Calculated properties

* RuSe2 (space group Pnnm), (100) surface, 7.4 Å film: MACE-MPA-0 (machine-learned potential) surface energy 1.4 J m-2
* CoNiSi2 (space group P21), (100) surface, 13.4 Å film: DFT (PBE) surface energy 1.8 J m-2
* NaSn2As2 (space group R-3m), (11-20) slab, t_film = 4.1 Å: MACE-MPA-0 (machine-learned potential) surface energy 0.4 J m-2
* AuCuSn2 (space group Pnnm), (001) surface, 8.7 Å film: DFT (PBEsol) (remark: doubtful: it includes the strain energy of another functional's geometry) surface energy 0.9 J m-2
* MnNi2 (space group I4/mmm), (110) slab, t_film = 5.6 Å: MEAM (force field) surface energy 1.8 J m-2
* LiFe6Ge4 (space group R-3m), (0001) slab, t_film = 6.4 Å: SevenNet-l3i5 (machine-learned potential) surface energy 1.4 J m-2
* alpha-cristobalite SiO2 (space group P41212), (001) slab, t_film = 21.1 Å: PBE+D3(BJ) (remark: doubtful: it includes the strain energy of another functional's geometry) surface energy 2.1 J m-2; vs experiment: SiO2 (amorphous): mean surface energy 0.259 J/m² (296 K, surface in air, HF solution calorimetry)
* SiC2 (space group P-3m1), (11-20) surface, 7.3 Å film: RPBE (remark: doubtful: it includes the strain energy of another functional's geometry) surface energy 1.5 J m-2
* NbP (space group I41md), (110) slab, t_film = 3.5 Å: DFT (r2SCAN) surface energy 2.2 J m-2
* ZnBi2O6 (space group P42/mnm), (001) surface, 19.9 Å film: WC (remark: doubtful: it includes the strain energy of another functional's geometry) surface energy 1.8 J m-2
* TiSiO4 (space group Cmmm), (100) slab, t_film = 15.7 Å: PET-OMat-S (machine-learned potential) surface energy 0.7 J m-2
* InGaNAs (space group R3m), (11-20) slab, t_film = 7.4 Å: DFT (LDA) surface energy 0.8 J m-2
* ZrTiN2 (space group P-6m2), (11-20) slab, t_film = 7.6 Å: PET-MAD-S 1.6 (machine-learned potential) surface energy 2.6 J m-2
* NaZn2Ga2 (space group I4/mmm), (100) surface, 7.9 Å film: DFT (PBEsol) (remark: doubtful: it includes the strain energy of another functional's geometry) surface energy 0.9 J m-2
* CdInAlO4 (space group R3m), (11-20) slab, t_film = 6.7 Å: MACE-MPA-0 (machine-learned potential) surface energy 0.8 J m-2
* CuH (space group P63mc), (10-10) slab, t_film = 12.2 Å: PET-OMAD-S (machine-learned potential) surface energy 0.5 J m-2
* NbW (space group Cmme), (010) slab, t_film = 9.1 Å: PET-OMAD-S (machine-learned potential) surface energy 2.8 J m-2
* wurtzite GaAs (space group P63mc), (11-20) slab, t_film = 12.0 Å: Tersoff (force field) surface energy 0.9 J m-2; vs experiment: GaAs (zinc-blende, F-43m): surface energy 0.86 J/m² ((110) face)
* SrAgNiAs2 (space group I-4m2), (100) slab, t_film = 6.4 Å: DFT (PBEsol) surface energy 0.9 J m-2
* 1T-NiTe2, (11-20) slab, t_film = 9.7 Å: DFT (r2SCAN) (remark: doubtful: it includes the strain energy of another functional's geometry) surface energy 0.6 J m-2
* Pb2ZrTiO6 (space group Amm2), (010) slab, t_film = 16.1 Å: DFT (PBE) surface energy 0.6 J m-2
* WCrGe2Si2 (space group Amm2), (010) slab, t_film = 6.9 Å: MACE-MPA-0 (machine-learned potential) surface energy 1.4 J m-2
* CdAs (space group Pbca), (001) slab, t_film = 8.2 Å: DFT (LDA) (remark: doubtful: it includes the strain energy of another functional's geometry) surface energy 0.5 J m-2
* 2H-ZnS, (11-20) slab, t_film = 7.7 Å: DFT (PBE) surface energy 0.4 J m-2
* AlBN2 (space group Pmc21), (010) slab, t_film = 15.0 Å: DFT (PBEsol) surface energy 2.9 J m-2
* wurtzite GaP (space group P63mc), (11-20) surface, 3.9 Å film: SevenNet-l3i5 (machine-learned potential) surface energy 0.5 J m-2; vs experiment: GaP (F-43m): surface energy 2.6 J/m² (single crystal, (100) face, indentation bend fracture)
* rutile TiO2, (100) slab, t_film = 11.5 Å: DFT (PBEsol) surface energy 0.9 J m-2; vs experiment: TiO2 (rutile, P42/mnm): mean surface energy 2.2 J/m² (surface enthalpy)
* RhPt (space group P4/mmm), (110) slab, t_film = 5.8 Å: DFT (LDA) (remark: doubtful: it includes the strain energy of another functional's geometry) surface energy 2.7 J m-2
* MgC2 (space group I4/mmm), (001) slab, t_film = 16.9 Å: DFT (PBE) (remark: doubtful: it includes the strain energy of another functional's geometry) surface energy 1.0 J m-2
* GeSiO4 (space group Cmmm), (010) slab, t_film = 15.3 Å: MS2 (remark: doubtful: it includes the strain energy of another functional's geometry) surface energy 1.2 J m-2
* scrutinyite-type SnO2, (001) slab, t_film = 13.1 Å: DFT (PBE) (remark: doubtful: it includes the strain energy of another functional's geometry) surface energy 1.3 J m-2
* hexagonal FeSe (space group P63/mmc), (11-20) slab, t_film = 5.7 Å: DFT (LDA) (remark: doubtful: it includes the strain energy of another functional's geometry) surface energy 1.0 J m-2